Compound; Symmetry; System; Theory; Remark; Result
AlB2-type hafnium diboride; P6/mmm; +2.4% biaxial strain in the (0001) plane, other dimensions held; PW91; without LO-TO splitting; highest optical phonon frequency at Γ 704 cm⁻¹
ZrSSe; -; isolated sheet; WC; -; IP 5.74 eV
Ti2N2O; Cmc21; -; MACE-MPA-0 (machine-learned potential); -; V/N 16.9 Å^3/atom
zinc silicon nitride (ZnSiN2); R3m; -; DFT-PBEsol; -; V/N 10.5 Å^3/atom